Simulation summary

According to GW (G0W0@PBE), zinc-blende SiC (+2% [110] uniaxial strain, lateral dimensions fixed) has a calculated bandgap energy of 2.08 eV. When unstrained SiC (3C, F-43m) is measured, the band gap is 2.2 eV (bulk).

At the r2SCAN level, HfV2N3 in P-3m1, #164 shows a calculated bandgap energy of 0.00 eV.

At the HSE06@PBE level, BN in F-43m, #216 ((111)-plane biaxial strain: -1%) shows a calculated bandgap energy of 5.85 eV. Experiment gives unstrained BN (cubic, F-43m) a band gap of 6.0 eV (uncertainty 0.5 eV, X-ray emission spectra).

At the r2SCAN level, Al4PSb3 in R3m, #160 (cell parameters taken from Al4PAs3) shows a calculated bandgap energy of 0.37 eV.